DFT results

As substituting for Bi in Ti4SnBiN2 (P-6m2) (1 in 4) was studied in OFR2, where its density of states within about 0.4 eV of the Fermi level equals 0.573 states/eV per atom.

Ga substituting for Ni (GaNi) (next to 8 Al, 5 Ni and 1 Ru) in orthorhombic Ru-Co-Ni-Al compound RuCo2Ni3Al6 (Pmm2) (1 in 6) was studied in HSE, where its density of states within about 0.4 eV of the Fermi level equals 0.203 states/eV per atom, its spin polarisation near the Fermi level equals 1.89 %, its net spin moment of the cell equals 4.19 μB and its largest spin moment on one atom equals 1.326 μB.

Within r²SCAN, Li substituting for Cu (LiCu) in hexagonal Ba-Cu-Al compound BaCu2Al3 (P6/mmm) (1 in 12) is found to have a density of states within about 0.4 eV of the Fermi level of 0.338 states/eV per atom.

Within r²SCAN, Pt substituting for Pd (PtPd) in cubic palladium copper nitride PdCu3N (Pm-3m) (1 in 8) is found to have a density of states within about 0.4 eV of the Fermi level of 0.124 states/eV per atom.

Within N12, Mn2FeGaC (P2/m) (remark: doubtful: the result may owe much to the strain of another method's geometry) is found to have a density of states within about 0.4 eV of the Fermi level of 0.979 states/eV per atom, a spin polarisation near the Fermi level of -33.93 % and a largest spin moment on one atom of 2.091 μB.

Within HSE, a neutral Hf interstitial (Hf_i) in tetragonal Mg-Sc-Hf-Fe compound MgScHfFe (P4mm) (32-atom cell) (remark: doubtful: a label or description may not fit the structure that was computed) is found to have a density of states within about 0.4 eV of the Fermi level of 0.503 states/eV per atom.

monoclinic La6In2Au10Ag3Ga9 (C2) (close pair) was studied in HSE03, where its density of states within about 0.4 eV of the Fermi level equals 0.441 states/eV per atom.

P substituting for Te (PTe) (site 3 of 3) in trigonal ZrMoSeTe3 (P3m1) (1 in 12) was studied in DFT-LDA, where its density of states within about 0.4 eV of the Fermi level equals 0.388 states/eV per atom.

A neutral vacant Fe site (VFe) in monoclinic Hf-Fe-Ni compound Hf6FeNi (C2/m) (32-atom cell) was studied in GGA-PBEsol, where its density of states within about 0.4 eV of the Fermi level equals 1.060 states/eV per atom.

Within DFT-LDA, Ga substituting for Ge (GaGe) (4-fold site) in tetragonal manganese cobalt germanide MnCo4Ge6 (I-42m) (1 in 18) is found to have a density of states within about 0.4 eV of the Fermi level of 0.420 states/eV per atom, a spin polarisation near the Fermi level of -15.69 %, a net spin moment of the cell of 13.93 μB and a largest spin moment on one atom of 4.094 μB.

Within r²SCAN, tetragonal silver gallium selenide AgGa2Se4 (I-4) (remark: doubtful: it relaxed to a cell whose proportions differ from the given one's by over 8%) is found to have a density of states within about 0.4 eV of the Fermi level of 0.600 states/eV per atom.

Within GGA-PBEsol, N substituting for O (NO) in tetragonal NiTeO (P4/nmm) (12.5% N) is found to have a density of states within about 0.4 eV of the Fermi level of 0.695 states/eV per atom.

Within r2SCAN+SOC, monoclinic tantalum vanadium nitride Ta16V2N9 (C2/m) (close pair) is found to have a density of states within about 0.4 eV of the Fermi level of 0.395 states/eV per atom and an interaction energy of the pair (negative for attraction) of 0.002 eV.

Within HSE, a neutral vacant Re site (VRe) (4-fold site) in monoclinic ordered MoReS2.5Te1.5 (Pm) (48-atom cell) is found to have a density of states within about 0.4 eV of the Fermi level of 0.265 states/eV per atom.

Within vdW-DF-cx, β-W is found to have a density of states within about 0.4 eV of the Fermi level of 0.437 states/eV per atom.

Within HSE12, neutral Rh on the Zn site (RhZn) (next to 4 Cu, 2 Rh and 6 Zn) in monoclinic Rh-Cu-Zn compound RhCu2Zn5 (C2/m) (32-atom cell) is found to have a density of states within about 0.4 eV of the Fermi level of 0.213 states/eV per atom.